Computed values

rev-vdW-DF2 with spin-orbit coupling predicts that a 5-layer stack of MoS2 in AbA BcB CbC BaB AcA stacking (sites lettered from the bottom, anions in capitals) (remark: not checked against measurements) has an E_C − E_vac,top at 0.53 of the Γ→K path of -4.711 eV, a fraction of the CBM state localized on layer 1 from the bottom of 24 %, a fraction of the CBM state localized on layer 2 from the bottom of 39 %, a fraction of the CBM state localized on layer 3 from the bottom of 28 %, a fraction of the CBM state localized on layer 4 from the bottom of 8 % and a fraction of the CBM state localized on layer 5 from the bottom of 1 %.

r2SCAN+rVV10 gives a 5-layer stack of BN in Ab Bc Ab Ca Ac stacking (sites lettered from the bottom, anions in capitals) (remark: not checked against measurements) an E_CBM(M) − E_vac (top side) of -1.334 eV, a fraction of the CBM state localized on layer 1 from the bottom of 7 %, a fraction of the CBM state localized on layer 2 from the bottom of 47 %, a fraction of the CBM state localized on layer 3 from the bottom of 28 %, a fraction of the CBM state localized on layer 4 from the bottom of 15 % and a fraction of the CBM state localized on layer 5 from the bottom of 3 %.

rev-vdW-DF2 with spin-orbit coupling predicts that a 5-layer stack of WSe2 in AbA BcB CaC BcB CaC stacking (sites lettered from the bottom, anions in capitals) (remark: not checked against measurements) has an E_C − E_vac,top at 0.56 of the Γ→K path of -4.158 eV, a fraction of the CBM state localized on layer 1 from the bottom of 18 %, a fraction of the CBM state localized on layer 2 from the bottom of 29 %, a fraction of the CBM state localized on layer 3 from the bottom of 24 %, a fraction of the CBM state localized on layer 4 from the bottom of 22 % and a fraction of the CBM state localized on layer 5 from the bottom of 7 %.

r2SCAN+rVV10 predicts that a 5-layer stack of WS2 in AbA BcB CaC AbA BcB stacking (sites lettered from the bottom, anions in capitals) (remark: not checked against measurements) has a conduction band edge at K with respect to the vacuum level above the slab of -4.206 eV, a fraction of the CBM state localized on layer 1 from the bottom of 100 %, a fraction of the CBM state localized on layer 2 from the bottom of 0.00 %, a fraction of the CBM state localized on layer 3 from the bottom of 0.00 %, a fraction of the CBM state localized on layer 4 from the bottom of 0.00 % and a fraction of the CBM state localized on layer 5 from the bottom of 0.00 %.